| formula | space group | theory | remark | highest Γ-point phonon frequency [cm⁻¹] |
|---|---|---|---|---|
| BiVN₂F₂ | Cmmm | MACE-MPA-0 (machine-learned potential) | without LO-TO splitting | 733 |